Relaxed structures from a DFT study of O3 adsorbed on Ir(111) precovered with 1.9 (Cp) per nm²

They can include metastable forms and reference structures, such as a clean host or a free molecule. Learned potentials proposed many of the starting structures, and made any amorphous part.

A slab (C15H15Ir150O3), relaxed in rev-vdW-DF2 with the first 100 atoms held:
183
Lattice="13.643 0 0 -6.8215 11.8152 0 0 0 30" pbc="T T F"
Ir 1.364 0.788 6
Ir 4.093 0.788 6
Ir 6.821 0.788 6
Ir 9.55 0.788 6
Ir 12.279 0.788 6
Ir 0 3.151 6
Ir 2.729 3.151 6
Ir 5.457 3.151 6
Ir 8.186 3.151 6
Ir 10.914 3.151 6
Ir -1.364 5.514 6
Ir 1.364 5.514 6
Ir 4.093 5.514 6
Ir 6.822 5.514 6
Ir 9.55 5.514 6
Ir -2.729 7.877 6
Ir 0 7.877 6
Ir 2.729 7.877 6
Ir 5.457 7.877 6
Ir 8.186 7.877 6
Ir -4.093 10.24 6
Ir -1.364 10.24 6
Ir 1.364 10.24 6
Ir 4.093 10.24 6
Ir 6.822 10.24 6
Ir 0 0 8.228
Ir 2.729 0 8.228
Ir 5.457 0 8.228
Ir 8.186 0 8.228
Ir 10.914 0 8.228
Ir -1.364 2.363 8.228
Ir 1.364 2.363 8.228
Ir 4.093 2.363 8.228
Ir 6.822 2.363 8.228
Ir 9.55 2.363 8.228
Ir -2.729 4.726 8.228
Ir 0 4.726 8.228
Ir 2.729 4.726 8.228
Ir 5.457 4.726 8.228
Ir 8.186 4.726 8.228
Ir -4.093 7.089 8.228
Ir -1.364 7.089 8.228
Ir 1.364 7.089 8.228
Ir 4.093 7.089 8.228
Ir 6.821 7.089 8.228
Ir -5.457 9.452 8.228
Ir -2.729 9.452 8.228
Ir 0 9.452 8.228
Ir 2.729 9.452 8.228
Ir 5.457 9.452 8.228
Ir 0 1.575 10.456
Ir 2.729 1.575 10.456
Ir 5.457 1.575 10.456
Ir 8.186 1.575 10.456
Ir 10.914 1.575 10.456
Ir -1.364 3.938 10.456
Ir 1.364 3.938 10.456
Ir 4.093 3.938 10.456
Ir 6.822 3.938 10.456
Ir 9.55 3.938 10.456
Ir -2.729 6.301 10.456
Ir 0 6.301 10.456
Ir 2.729 6.301 10.456
Ir 5.457 6.301 10.456
Ir 8.186 6.301 10.456
Ir -4.093 8.665 10.456
Ir -1.364 8.665 10.456
Ir 1.364 8.665 10.456
Ir 4.093 8.665 10.456
Ir 6.821 8.665 10.456
Ir -5.457 11.027 10.456
Ir -2.729 11.027 10.456
Ir 0 11.027 10.456
Ir 2.729 11.027 10.456
Ir 5.457 11.027 10.456
Ir 1.364 0.788 12.684
Ir 4.093 0.788 12.684
Ir 6.821 0.788 12.684
Ir 9.55 0.788 12.684
Ir 12.279 0.788 12.684
Ir 0 3.151 12.684
Ir 2.729 3.151 12.684
Ir 5.457 3.151 12.684
Ir 8.186 3.151 12.684
Ir 10.914 3.151 12.684
Ir -1.364 5.514 12.684
Ir 1.364 5.514 12.684
Ir 4.093 5.514 12.684
Ir 6.822 5.514 12.684
Ir 9.55 5.514 12.684
Ir -2.729 7.877 12.684
Ir 0 7.877 12.684
Ir 2.729 7.877 12.684
Ir 5.457 7.877 12.684
Ir 8.186 7.877 12.684
Ir -4.093 10.24 12.684
Ir -1.364 10.24 12.684
Ir 1.364 10.24 12.684
Ir 4.093 10.24 12.684
Ir 6.822 10.24 12.684
Ir 2.731 0.045 14.928
Ir 5.439 0.009 14.943
Ir 8.182 0.009 14.898
Ir -1.356 2.359 14.889
Ir 1.382 2.365 14.949
Ir 4.083 2.352 14.944
Ir 6.813 2.365 14.906
Ir 9.542 2.355 14.898
Ir -2.721 4.715 14.892
Ir -0.004 4.725 14.901
Ir 2.715 4.723 14.906
Ir 5.47 4.721 14.898
Ir 8.165 4.713 14.906
Ir -1.35 7.084 14.905
Ir 1.352 7.082 14.892
Ir 4.094 7.095 14.894
Ir 6.825 7.102 14.897
Ir 9.548 7.086 14.871
Ir -2.737 9.482 14.916
Ir -0.001 9.455 14.884
Ir 2.736 9.452 14.898
Ir 5.461 9.458 14.912
Ir 8.164 9.467 14.939
Ir 4.113 11.812 14.908
Ir 6.826 11.797 14.96
Ir 4.097 4 17.038
Ir 9.57 3.954 17.048
Ir -2.758 6.309 17.042
Ir 2.746 6.325 17.038
Ir 5.457 6.29 17.044
Ir -4.087 8.579 17.041
Ir 2.706 11.036 17.048
Ir -0.054 1.564 17.058
Ir 8.214 1.567 17.134
Ir 10.914 1.585 17.067
Ir -1.404 3.934 17.139
Ir 8.204 6.304 17.065
Ir -1.361 8.666 17.068
Ir 1.348 8.684 17.061
Ir 4.05 8.657 17.119
Ir -5.392 11.001 17.143
Ir 0.018 10.985 17.053
Ir 2.717 1.637 17.176
Ir 5.486 1.565 17.223
Ir 1.346 3.986 17.213
Ir -2.721 10.966 17.159
Ir 6.842 3.966 17.273
Ir -0.02 6.343 17.27
Ir 6.824 8.64 17.267
Ir 5.445 11.04 17.302
O 2.598 1.712 18.963
O -3.319 10.928 19.038
O -4.733 10.971 19.036
C 7.743 1.851 19.186
C 0.453 3.663 19.246
C -0.915 4.248 19.187
C 4.426 8.924 19.186
C 6.367 1.274 19.261
C 5.405 2.331 19.306
C 7.544 3.331 19.27
C 6.138 3.623 19.319
C 1.43 4.711 19.292
C -0.706 5.727 19.274
C 0.702 6.011 19.315
C 5.762 8.28 19.277
C 6.782 9.28 19.344
C 4.692 10.391 19.292
C 6.108 10.613 19.353
H 6.171 0.268 19.634
H 0.66 2.649 19.592
H 5.892 7.254 19.624
H 4.385 2.213 19.68
H 8.318 3.992 19.667
H 2.427 4.591 19.717
H -1.472 6.394 19.671
H 3.947 11.08 19.691
H 8.521 1.404 19.816
H -1.691 3.802 19.821
H 5.708 4.519 19.768
H 1.133 6.91 19.756
H 3.607 8.502 19.78
H 7.759 9.133 19.8
H 6.586 11.483 19.805

A slab (C15H15Ir150O3), relaxed in rev-vdW-DF2 with the first 100 atoms held:
183
Lattice="13.643 0 0 -6.8215 11.8152 0 0 0 30" pbc="T T F"
Ir 1.364 0.788 6
Ir 4.093 0.788 6
Ir 6.821 0.788 6
Ir 9.55 0.788 6
Ir 12.279 0.788 6
Ir 0 3.151 6
Ir 2.729 3.151 6
Ir 5.457 3.151 6
Ir 8.186 3.151 6
Ir 10.914 3.151 6
Ir -1.364 5.514 6
Ir 1.364 5.514 6
Ir 4.093 5.514 6
Ir 6.822 5.514 6
Ir 9.55 5.514 6
Ir -2.729 7.877 6
Ir 0 7.877 6
Ir 2.729 7.877 6
Ir 5.457 7.877 6
Ir 8.186 7.877 6
Ir -4.093 10.24 6
Ir -1.364 10.24 6
Ir 1.364 10.24 6
Ir 4.093 10.24 6
Ir 6.822 10.24 6
Ir 0 0 8.228
Ir 2.729 0 8.228
Ir 5.457 0 8.228
Ir 8.186 0 8.228
Ir 10.914 0 8.228
Ir -1.364 2.363 8.228
Ir 1.364 2.363 8.228
Ir 4.093 2.363 8.228
Ir 6.822 2.363 8.228
Ir 9.55 2.363 8.228
Ir -2.729 4.726 8.228
Ir 0 4.726 8.228
Ir 2.729 4.726 8.228
Ir 5.457 4.726 8.228
Ir 8.186 4.726 8.228
Ir -4.093 7.089 8.228
Ir -1.364 7.089 8.228
Ir 1.364 7.089 8.228
Ir 4.093 7.089 8.228
Ir 6.821 7.089 8.228
Ir -5.457 9.452 8.228
Ir -2.729 9.452 8.228
Ir 0 9.452 8.228
Ir 2.729 9.452 8.228
Ir 5.457 9.452 8.228
Ir 0 1.575 10.456
Ir 2.729 1.575 10.456
Ir 5.457 1.575 10.456
Ir 8.186 1.575 10.456
Ir 10.914 1.575 10.456
Ir -1.364 3.938 10.456
Ir 1.364 3.938 10.456
Ir 4.093 3.938 10.456
Ir 6.822 3.938 10.456
Ir 9.55 3.938 10.456
Ir -2.729 6.301 10.456
Ir 0 6.301 10.456
Ir 2.729 6.301 10.456
Ir 5.457 6.301 10.456
Ir 8.186 6.301 10.456
Ir -4.093 8.665 10.456
Ir -1.364 8.665 10.456
Ir 1.364 8.665 10.456
Ir 4.093 8.665 10.456
Ir 6.821 8.665 10.456
Ir -5.457 11.027 10.456
Ir -2.729 11.027 10.456
Ir 0 11.027 10.456
Ir 2.729 11.027 10.456
Ir 5.457 11.027 10.456
Ir 1.364 0.788 12.684
Ir 4.093 0.788 12.684
Ir 6.821 0.788 12.684
Ir 9.55 0.788 12.684
Ir 12.279 0.788 12.684
Ir 0 3.151 12.684
Ir 2.729 3.151 12.684
Ir 5.457 3.151 12.684
Ir 8.186 3.151 12.684
Ir 10.914 3.151 12.684
Ir -1.364 5.514 12.684
Ir 1.364 5.514 12.684
Ir 4.093 5.514 12.684
Ir 6.822 5.514 12.684
Ir 9.55 5.514 12.684
Ir -2.729 7.877 12.684
Ir 0 7.877 12.684
Ir 2.729 7.877 12.684
Ir 5.457 7.877 12.684
Ir 8.186 7.877 12.684
Ir -4.093 10.24 12.684
Ir -1.364 10.24 12.684
Ir 1.364 10.24 12.684
Ir 4.093 10.24 12.684
Ir 6.822 10.24 12.684
Ir 8.185 0.016 14.899
Ir 1.385 2.343 14.914
Ir 4.092 2.337 14.945
Ir 6.817 2.356 14.906
Ir 9.528 2.35 14.907
Ir 12.273 2.365 14.873
Ir -2.737 4.75 14.902
Ir -0.004 4.739 14.897
Ir 2.73 4.723 14.884
Ir 5.461 4.719 14.897
Ir 8.177 4.72 14.897
Ir -4.092 7.087 14.9
Ir -1.37 7.078 14.894
Ir 1.354 7.075 14.899
Ir 4.097 7.096 14.898
Ir 6.826 7.109 14.91
Ir 0 9.446 14.896
Ir -2.728 9.469 14.942
Ir 2.735 9.451 14.894
Ir 5.464 9.451 14.914
Ir -4.056 11.796 14.924
Ir -1.379 11.809 14.943
Ir 4.102 11.811 14.898
Ir 6.824 11.787 14.937
Ir 8.171 9.465 14.959
Ir -0.07 1.631 17.04
Ir -1.374 3.908 17.036
Ir 1.391 8.667 17.042
Ir 0.054 10.992 17.041
Ir 2.715 11.035 17.044
Ir 10.921 1.592 17.061
Ir 1.37 3.946 17.063
Ir 9.56 3.945 17.051
Ir 4.064 3.975 17.053
Ir 6.822 3.965 17.137
Ir 2.731 6.279 17.065
Ir 5.454 6.276 17.053
Ir 8.18 6.29 17.068
Ir -4.13 8.622 17.054
Ir -1.323 8.629 17.099
Ir 4.066 8.63 17.12
Ir -5.447 11.099 17.14
Ir 2.681 1.615 17.155
Ir 5.455 1.6 17.222
Ir -2.685 10.972 17.183
Ir 8.213 1.578 17.277
Ir -2.754 6.288 17.266
Ir 0.029 6.28 17.272
Ir 6.821 8.649 17.311
Ir 5.441 11.043 17.254
O 2.333 1.119 19.036
O -2.705 10.784 18.964
O -5.146 11.683 19.034
C 6.828 3.411 19.189
C -1.321 8.109 19.17
C 4.481 8.828 19.188
C 6.067 1.147 19.304
C 7.553 1.132 19.319
C 5.638 2.511 19.262
C 8.008 2.495 19.276
C -0.631 5.821 19.318
C -2.122 5.856 19.313
C -2.527 7.235 19.26
C -0.161 7.177 19.277
C 5.886 8.329 19.298
C 4.588 10.306 19.273
C 5.961 10.694 19.338
C 6.783 9.446 19.355
H 4.668 2.848 19.631
H 3.761 10.932 19.612
H 5.456 0.323 19.681
H 8.966 2.828 19.678
H 6.11 7.34 19.701
H 0.802 7.498 19.677
H -3.472 7.609 19.657
H -1.322 9.04 19.749
H 8.11 0.308 19.765
H 6.831 4.307 19.821
H -0.077 4.989 19.752
H -2.71 5.058 19.769
H 3.704 8.33 19.779
H 7.775 9.434 19.807
H 6.32 11.617 19.79

A slab (C15H15Ir150O3), relaxed in rev-vdW-DF2 with the first 100 atoms held:
183
Lattice="13.643 0 0 -6.8215 11.8152 0 0 0 30" pbc="T T F"
Ir 1.364 0.788 6
Ir 4.093 0.788 6
Ir 6.821 0.788 6
Ir 9.55 0.788 6
Ir 12.279 0.788 6
Ir 0 3.151 6
Ir 2.729 3.151 6
Ir 5.457 3.151 6
Ir 8.186 3.151 6
Ir 10.914 3.151 6
Ir -1.364 5.514 6
Ir 1.364 5.514 6
Ir 4.093 5.514 6
Ir 6.822 5.514 6
Ir 9.55 5.514 6
Ir -2.729 7.877 6
Ir 0 7.877 6
Ir 2.729 7.877 6
Ir 5.457 7.877 6
Ir 8.186 7.877 6
Ir -4.093 10.24 6
Ir -1.364 10.24 6
Ir 1.364 10.24 6
Ir 4.093 10.24 6
Ir 6.822 10.24 6
Ir 0 0 8.228
Ir 2.729 0 8.228
Ir 5.457 0 8.228
Ir 8.186 0 8.228
Ir 10.914 0 8.228
Ir -1.364 2.363 8.228
Ir 1.364 2.363 8.228
Ir 4.093 2.363 8.228
Ir 6.822 2.363 8.228
Ir 9.55 2.363 8.228
Ir -2.729 4.726 8.228
Ir 0 4.726 8.228
Ir 2.729 4.726 8.228
Ir 5.457 4.726 8.228
Ir 8.186 4.726 8.228
Ir -4.093 7.089 8.228
Ir -1.364 7.089 8.228
Ir 1.364 7.089 8.228
Ir 4.093 7.089 8.228
Ir 6.821 7.089 8.228
Ir -5.457 9.452 8.228
Ir -2.729 9.452 8.228
Ir 0 9.452 8.228
Ir 2.729 9.452 8.228
Ir 5.457 9.452 8.228
Ir 0 1.575 10.456
Ir 2.729 1.575 10.456
Ir 5.457 1.575 10.456
Ir 8.186 1.575 10.456
Ir 10.914 1.575 10.456
Ir -1.364 3.938 10.456
Ir 1.364 3.938 10.456
Ir 4.093 3.938 10.456
Ir 6.822 3.938 10.456
Ir 9.55 3.938 10.456
Ir -2.729 6.301 10.456
Ir 0 6.301 10.456
Ir 2.729 6.301 10.456
Ir 5.457 6.301 10.456
Ir 8.186 6.301 10.456
Ir -4.093 8.665 10.456
Ir -1.364 8.665 10.456
Ir 1.364 8.665 10.456
Ir 4.093 8.665 10.456
Ir 6.821 8.665 10.456
Ir -5.457 11.027 10.456
Ir -2.729 11.027 10.456
Ir 0 11.027 10.456
Ir 2.729 11.027 10.456
Ir 5.457 11.027 10.456
Ir 1.364 0.788 12.684
Ir 4.093 0.788 12.684
Ir 6.821 0.788 12.684
Ir 9.55 0.788 12.684
Ir 12.279 0.788 12.684
Ir 0 3.151 12.684
Ir 2.729 3.151 12.684
Ir 5.457 3.151 12.684
Ir 8.186 3.151 12.684
Ir 10.914 3.151 12.684
Ir -1.364 5.514 12.684
Ir 1.364 5.514 12.684
Ir 4.093 5.514 12.684
Ir 6.822 5.514 12.684
Ir 9.55 5.514 12.684
Ir -2.729 7.877 12.684
Ir 0 7.877 12.684
Ir 2.729 7.877 12.684
Ir 5.457 7.877 12.684
Ir 8.186 7.877 12.684
Ir -4.093 10.24 12.684
Ir -1.364 10.24 12.684
Ir 1.364 10.24 12.684
Ir 4.093 10.24 12.684
Ir 6.822 10.24 12.684
Ir 1.36 2.371 14.84
Ir 2.732 0.014 14.895
Ir 8.202 0 14.915
Ir -1.354 2.371 14.922
Ir 4.098 2.381 14.905
Ir 6.822 2.378 14.899
Ir 9.551 2.366 14.894
Ir -2.727 4.726 14.908
Ir -0.009 4.72 14.911
Ir 2.733 4.718 14.919
Ir 5.46 4.725 14.909
Ir 8.181 4.707 14.923
Ir -4.081 7.077 14.896
Ir -1.381 7.079 14.903
Ir 1.367 7.098 14.896
Ir 4.104 7.099 14.925
Ir 6.816 7.08 14.893
Ir 0.006 9.448 14.898
Ir 5.44 9.441 14.904
Ir -5.465 9.475 14.916
Ir -2.724 9.475 14.911
Ir 2.732 9.454 14.909
Ir -6.805 11.811 14.939
Ir -1.379 11.809 14.925
Ir 4.083 11.809 14.902
Ir 5.45 1.546 17.04
Ir 10.917 1.561 17.047
Ir 0.018 6.321 17.041
Ir 2.691 6.292 17.034
Ir 8.187 6.332 17.032
Ir -4.096 8.621 17.042
Ir 5.476 11.037 17.049
Ir -0.025 1.548 17.134
Ir 2.733 1.613 17.063
Ir 8.187 1.577 17.064
Ir 9.544 3.915 17.136
Ir 1.357 3.96 17.111
Ir 5.476 6.322 17.143
Ir -1.363 8.676 17.066
Ir 6.822 8.655 17.066
Ir -0.024 11.041 17.053
Ir 1.331 8.66 17.152
Ir -5.44 10.976 17.187
Ir -2.754 11.011 17.183
Ir -1.365 3.934 17.266
Ir 4.089 3.949 17.258
Ir 6.84 3.927 17.274
Ir -2.735 6.332 17.28
Ir 4.098 8.661 17.271
Ir 2.704 11.061 17.273
O 1.355 2.347 18.421
O -4.811 11.01 19.061
O -3.39 11.076 19.065
C 10.042 4.217 19.191
C 5.444 5.721 19.193
C 1.837 8.978 19.197
C 4.702 3.438 19.302
C 6.191 3.441 19.313
C 11.421 3.646 19.27
C -1.254 4.706 19.31
C 4.26 4.805 19.264
C 6.627 4.81 19.273
C 10.242 5.702 19.276
C -1.994 5.999 19.316
C 3.214 8.402 19.271
C 4.186 9.46 19.313
C 2.039 10.459 19.275
C 3.446 10.753 19.315
H 4.122 2.613 19.72
H 11.609 2.645 19.662
H -0.255 4.607 19.736
H 3.296 5.125 19.665
H 7.571 5.157 19.69
H 9.485 6.371 19.689
H 3.385 7.409 19.686
H 1.268 11.118 19.677
H 3.876 11.655 19.75
H 6.762 2.621 19.751
H 9.283 3.764 19.842
H -1.575 6.902 19.759
H 1.068 8.539 19.846
H 5.181 9.373 19.752
H 5.457 6.599 19.851

A slab (C15H15Ir150O3), relaxed in rev-vdW-DF2 with the first 100 atoms held:
183
Lattice="13.643 0 0 -6.8215 11.8152 0 0 0 30" pbc="T T F"
Ir 1.364 0.788 6
Ir 4.093 0.788 6
Ir 6.821 0.788 6
Ir 9.55 0.788 6
Ir 12.279 0.788 6
Ir 0 3.151 6
Ir 2.729 3.151 6
Ir 5.457 3.151 6
Ir 8.186 3.151 6
Ir 10.914 3.151 6
Ir -1.364 5.514 6
Ir 1.364 5.514 6
Ir 4.093 5.514 6
Ir 6.822 5.514 6
Ir 9.55 5.514 6
Ir -2.729 7.877 6
Ir 0 7.877 6
Ir 2.729 7.877 6
Ir 5.457 7.877 6
Ir 8.186 7.877 6
Ir -4.093 10.24 6
Ir -1.364 10.24 6
Ir 1.364 10.24 6
Ir 4.093 10.24 6
Ir 6.822 10.24 6
Ir 0 0 8.228
Ir 2.729 0 8.228
Ir 5.457 0 8.228
Ir 8.186 0 8.228
Ir 10.914 0 8.228
Ir -1.364 2.363 8.228
Ir 1.364 2.363 8.228
Ir 4.093 2.363 8.228
Ir 6.822 2.363 8.228
Ir 9.55 2.363 8.228
Ir -2.729 4.726 8.228
Ir 0 4.726 8.228
Ir 2.729 4.726 8.228
Ir 5.457 4.726 8.228
Ir 8.186 4.726 8.228
Ir -4.093 7.089 8.228
Ir -1.364 7.089 8.228
Ir 1.364 7.089 8.228
Ir 4.093 7.089 8.228
Ir 6.821 7.089 8.228
Ir -5.457 9.452 8.228
Ir -2.729 9.452 8.228
Ir 0 9.452 8.228
Ir 2.729 9.452 8.228
Ir 5.457 9.452 8.228
Ir 0 1.575 10.456
Ir 2.729 1.575 10.456
Ir 5.457 1.575 10.456
Ir 8.186 1.575 10.456
Ir 10.914 1.575 10.456
Ir -1.364 3.938 10.456
Ir 1.364 3.938 10.456
Ir 4.093 3.938 10.456
Ir 6.822 3.938 10.456
Ir 9.55 3.938 10.456
Ir -2.729 6.301 10.456
Ir 0 6.301 10.456
Ir 2.729 6.301 10.456
Ir 5.457 6.301 10.456
Ir 8.186 6.301 10.456
Ir -4.093 8.665 10.456
Ir -1.364 8.665 10.456
Ir 1.364 8.665 10.456
Ir 4.093 8.665 10.456
Ir 6.821 8.665 10.456
Ir -5.457 11.027 10.456
Ir -2.729 11.027 10.456
Ir 0 11.027 10.456
Ir 2.729 11.027 10.456
Ir 5.457 11.027 10.456
Ir 1.364 0.788 12.684
Ir 4.093 0.788 12.684
Ir 6.821 0.788 12.684
Ir 9.55 0.788 12.684
Ir 12.279 0.788 12.684
Ir 0 3.151 12.684
Ir 2.729 3.151 12.684
Ir 5.457 3.151 12.684
Ir 8.186 3.151 12.684
Ir 10.914 3.151 12.684
Ir -1.364 5.514 12.684
Ir 1.364 5.514 12.684
Ir 4.093 5.514 12.684
Ir 6.822 5.514 12.684
Ir 9.55 5.514 12.684
Ir -2.729 7.877 12.684
Ir 0 7.877 12.684
Ir 2.729 7.877 12.684
Ir 5.457 7.877 12.684
Ir 8.186 7.877 12.684
Ir -4.093 10.24 12.684
Ir -1.364 10.24 12.684
Ir 1.364 10.24 12.684
Ir 4.093 10.24 12.684
Ir 6.822 10.24 12.684
Ir 1.358 2.369 14.838
Ir 2.729 0.016 14.901
Ir 8.191 0 14.9
Ir 10.917 0.001 14.912
Ir 12.273 2.346 14.927
Ir 4.097 2.377 14.902
Ir 6.822 2.374 14.9
Ir 9.566 2.357 14.909
Ir -2.721 4.727 14.89
Ir 0.01 4.746 14.933
Ir 2.73 4.717 14.919
Ir 5.46 4.725 14.907
Ir 8.17 4.707 14.907
Ir -4.087 7.083 14.881
Ir -1.364 7.094 14.913
Ir 1.353 7.088 14.9
Ir 4.096 7.088 14.902
Ir 6.818 7.085 14.894
Ir -0.011 9.443 14.895
Ir -5.463 9.481 14.912
Ir -2.71 9.471 14.936
Ir 2.73 9.457 14.902
Ir 5.463 9.467 14.906
Ir -1.381 11.804 14.921
Ir 6.822 11.809 14.958
Ir 5.458 1.547 17.039
Ir 8.171 1.578 17.047
Ir 2.717 6.32 17.045
Ir 8.206 6.306 17.047
Ir -4.128 8.615 17.024
Ir 1.382 8.679 17.044
Ir 0.034 1.61 17.07
Ir 2.737 1.623 17.067
Ir -1.396 3.935 17.05
Ir 1.363 3.95 17.129
Ir 9.553 3.942 17.064
Ir -2.757 6.283 17.147
Ir 4.089 8.641 17.052
Ir 6.822 8.648 17.071
Ir 0.005 11.044 17.064
Ir 5.46 6.338 17.155
Ir -1.369 8.681 17.246
Ir -5.425 10.972 17.159
Ir -2.75 11.031 17.176
Ir 2.69 11.013 17.154
Ir 10.905 1.591 17.27
Ir 6.851 3.938 17.278
Ir 4.101 3.958 17.253
Ir 0.008 6.292 17.272
Ir 5.46 11 17.265
O 1.398 2.353 18.46
O -4.824 11.006 19.046
O -3.389 11.074 19.061
C 5.457 5.734 19.199
C -2.241 6.592 19.191
C 3.195 11.308 19.201
C 10.234 0.972 19.28
C 11.642 1.25 19.314
C 4.712 3.453 19.306
C 6.202 3.455 19.317
C 4.273 4.82 19.269
C 6.642 4.823 19.28
C -0.853 6.038 19.277
C 0.095 7.117 19.315
C -2.066 8.076 19.257
C -0.667 8.397 19.306
C 4.566 10.717 19.279
C 5.548 11.764 19.312
H -2.845 8.746 19.627
H 9.474 1.641 19.686
H 12.086 2.147 19.746
H 4.128 2.628 19.718
H -0.653 5.045 19.684
H 3.311 5.151 19.665
H 7.596 5.165 19.684
H 1.094 7.047 19.747
H -0.265 9.315 19.736
H 4.736 9.713 19.668
H 6.55 11.665 19.735
H 6.771 2.634 19.754
H -3.006 6.144 19.837
H 5.455 6.62 19.846
H 2.417 10.876 19.842

A slab (C15H15Ir150O3), relaxed in rev-vdW-DF2 with the first 100 atoms held:
183
Lattice="13.643 0 0 -6.8215 11.8152 0 0 0 30" pbc="T T F"
Ir 1.364 0.788 6
Ir 4.093 0.788 6
Ir 6.821 0.788 6
Ir 9.55 0.788 6
Ir 12.279 0.788 6
Ir 0 3.151 6
Ir 2.729 3.151 6
Ir 5.457 3.151 6
Ir 8.186 3.151 6
Ir 10.914 3.151 6
Ir -1.364 5.514 6
Ir 1.364 5.514 6
Ir 4.093 5.514 6
Ir 6.822 5.514 6
Ir 9.55 5.514 6
Ir -2.729 7.877 6
Ir 0 7.877 6
Ir 2.729 7.877 6
Ir 5.457 7.877 6
Ir 8.186 7.877 6
Ir -4.093 10.24 6
Ir -1.364 10.24 6
Ir 1.364 10.24 6
Ir 4.093 10.24 6
Ir 6.822 10.24 6
Ir 0 0 8.228
Ir 2.729 0 8.228
Ir 5.457 0 8.228
Ir 8.186 0 8.228
Ir 10.914 0 8.228
Ir -1.364 2.363 8.228
Ir 1.364 2.363 8.228
Ir 4.093 2.363 8.228
Ir 6.822 2.363 8.228
Ir 9.55 2.363 8.228
Ir -2.729 4.726 8.228
Ir 0 4.726 8.228
Ir 2.729 4.726 8.228
Ir 5.457 4.726 8.228
Ir 8.186 4.726 8.228
Ir -4.093 7.089 8.228
Ir -1.364 7.089 8.228
Ir 1.364 7.089 8.228
Ir 4.093 7.089 8.228
Ir 6.821 7.089 8.228
Ir -5.457 9.452 8.228
Ir -2.729 9.452 8.228
Ir 0 9.452 8.228
Ir 2.729 9.452 8.228
Ir 5.457 9.452 8.228
Ir 0 1.575 10.456
Ir 2.729 1.575 10.456
Ir 5.457 1.575 10.456
Ir 8.186 1.575 10.456
Ir 10.914 1.575 10.456
Ir -1.364 3.938 10.456
Ir 1.364 3.938 10.456
Ir 4.093 3.938 10.456
Ir 6.822 3.938 10.456
Ir 9.55 3.938 10.456
Ir -2.729 6.301 10.456
Ir 0 6.301 10.456
Ir 2.729 6.301 10.456
Ir 5.457 6.301 10.456
Ir 8.186 6.301 10.456
Ir -4.093 8.665 10.456
Ir -1.364 8.665 10.456
Ir 1.364 8.665 10.456
Ir 4.093 8.665 10.456
Ir 6.821 8.665 10.456
Ir -5.457 11.027 10.456
Ir -2.729 11.027 10.456
Ir 0 11.027 10.456
Ir 2.729 11.027 10.456
Ir 5.457 11.027 10.456
Ir 1.364 0.788 12.684
Ir 4.093 0.788 12.684
Ir 6.821 0.788 12.684
Ir 9.55 0.788 12.684
Ir 12.279 0.788 12.684
Ir 0 3.151 12.684
Ir 2.729 3.151 12.684
Ir 5.457 3.151 12.684
Ir 8.186 3.151 12.684
Ir 10.914 3.151 12.684
Ir -1.364 5.514 12.684
Ir 1.364 5.514 12.684
Ir 4.093 5.514 12.684
Ir 6.822 5.514 12.684
Ir 9.55 5.514 12.684
Ir -2.729 7.877 12.684
Ir 0 7.877 12.684
Ir 2.729 7.877 12.684
Ir 5.457 7.877 12.684
Ir 8.186 7.877 12.684
Ir -4.093 10.24 12.684
Ir -1.364 10.24 12.684
Ir 1.364 10.24 12.684
Ir 4.093 10.24 12.684
Ir 6.822 10.24 12.684
Ir 5.455 0.01 14.91
Ir 8.184 0.011 14.9
Ir 4.106 2.35 14.916
Ir -1.364 2.364 14.893
Ir 1.368 2.363 14.893
Ir 6.821 2.36 14.913
Ir 9.534 2.351 14.91
Ir -2.73 4.728 14.893
Ir 0 4.745 14.911
Ir 2.729 4.734 14.904
Ir 5.462 4.722 14.902
Ir 8.179 4.722 14.905
Ir -4.089 7.107 14.917
Ir -1.353 7.084 14.901
Ir 1.362 7.092 14.913
Ir 4.088 7.086 14.903
Ir 6.825 7.094 14.902
Ir -2.739 9.445 14.912
Ir 0.012 9.448 14.912
Ir 2.713 9.447 14.916
Ir 5.463 9.447 14.905
Ir -5.453 9.452 14.913
Ir -6.803 11.807 14.909
Ir -4.099 11.807 14.9
Ir 4.093 11.812 14.892
Ir -1.376 8.67 17.043
Ir -2.719 11.033 17.048
Ir -0.002 11.014 17.043
Ir -0.006 1.592 17.076
Ir 2.708 1.591 17.07
Ir 10.93 1.573 17.076
Ir -1.377 3.925 17.081
Ir 1.358 3.904 17.055
Ir 4.07 3.948 17.055
Ir 6.819 3.967 17.149
Ir 9.584 3.951 17.056
Ir -2.731 6.279 17.066
Ir 2.755 6.285 17.147
Ir 5.457 6.3 17.072
Ir 8.19 6.276 17.062
Ir 6.795 8.648 17.146
Ir 4.114 8.681 17.057
Ir 2.752 11.042 17.069
Ir 5.431 11.05 17.053
Ir 5.43 1.572 17.262
Ir 8.217 1.577 17.263
Ir -0.018 6.278 17.267
Ir -4.079 8.643 17.268
Ir 1.375 8.692 17.264
Ir -5.473 11.054 17.256
C 6.815 3.37 19.197
C 2.241 6.582 19.192
C 7.305 8.944 19.194
C 6.097 1.084 19.312
C 7.585 1.103 19.313
C 5.641 2.445 19.276
C 8.01 2.475 19.274
C 0.86 6.014 19.275
C -0.099 7.083 19.317
C 2.051 8.063 19.269
C 0.648 8.372 19.315
C 8.69 8.385 19.278
C -3.999 9.457 19.318
C 7.489 10.426 19.27
C -4.755 10.739 19.313
H 5.533 0.257 19.749
H 4.683 2.765 19.69
H 8.965 2.824 19.67
H 0.674 5.018 19.678
H 8.882 7.389 19.682
H 2.826 8.718 19.669
H 6.71 11.081 19.663
H 8.166 0.292 19.753
H 6.806 4.26 19.837
H 3.013 6.134 19.83
H -1.091 7.001 19.762
H 6.535 8.493 19.831
H 0.229 9.269 19.77
H -3.003 9.404 19.765
H -4.331 11.636 19.764
O -1.363 10.14 21.05
O -2.736 11.805 21.627
O -1.895 10.88 22.019
